Within PBEsol, ordered In$_{0.75}$Ga$_{0.25}$P$_{0.75}$Sb$_{0.25}$ (space group R3m) is found to have a shear modulus (Hill average) of 31.33 GPa, a Young's modulus (Hill average) of 80.44 GPa, an elastic constant C11 of 110.5 GPa, an elastic constant C12 of 42.48 GPa, an elastic constant C13 of 33.50 GPa and an elastic constant C33 of 118.1 GPa.

Ca4Cl5F3 (space group Pm) was studied in WC (remark: doubtful), where its hole mass (harmonic mean over directions) equals 5.545 m_e.

Within PET-OMAD-S (machine-learned potential), Os (space group P6$_{3}$/mmc) is found to have a bulk modulus of 384 GPa. In the lab, Os (P63/mmc) shows a bulk modulus of 373 GPa (polycrystal, 298 K).

Within HSE06, β-MoB is found to have a density of states within about 0.2 eV of the Fermi level of 0.353 states/eV per atom and a mean Fermi velocity of 6.928 10⁵ m/s.